With DFT (r2SCAN), we obtain for the point defect Ti_Zr in Zr (zirconium) (P6₃/mmc) a Ti magnetic moment of 0.0 Bohr magnetons, a relaxation volume ΔV_rel of -6.2 Å3 and a minimum Ti-Zr distance of 3.13 Å.

With DFT (r2SCAN), we obtain for Ti on Ru's site at the top of the slip by [001] on (110) in RuAl (ruthenium monoaluminide) (Pm3̄m) (remark: this method probably overstates the magnetism) a local magnetic moment on Ti in the site adjacent to the fault plane of 0.03 Bohr magnetons and a μ(Ti) far from the fault of 0.00 Bohr magnetons.

With DFT (r2SCAN), we obtain for the point defect Tiᵢ in MoSi₂ (moly disilicide) (I4/mmm) a Ti magnetic moment of 0.0 Bohr magnetons, a relaxation volume ΔV_rel of 24.4 Å3, a minimum Ti-Si distance of 2.33 Å and a minimum Ti-Mo distance of 2.44 Å.

With DFT (r2SCAN), we obtain for Ti on Ni's site at the antiphase boundary on (110) in NiAl (nickel monoaluminide) (Pm3̄m) (1/2[11̄1] translation, with the structure then moved off ideal parallel to the fault plane) a μ(Ti) far from the fault of 0.92 Bohr magnetons.

Calculations on Ti interstitial migration in WSi₂ (tungsten silicide) (I4/mmm) with DFT (r2SCAN) yield a m_Ti, lowest-energy state of 0.0 Bohr magnetons, a relaxation volume in the lowest-energy state of 24.7 Å3, a shortest Ti–Si interatomic distance in the most stable configuration of 2.32 Å and a shortest Ti–W interatomic distance in the most stable configuration of 2.46 Å.

Calculations on the point defect Ti_Ru in Ru (elemental ruthenium) (P6₃/mmc) (supercell size: 96 sites) with DFT (r2SCAN) yield a Ti magnetic moment of 0.00 Bohr magnetons.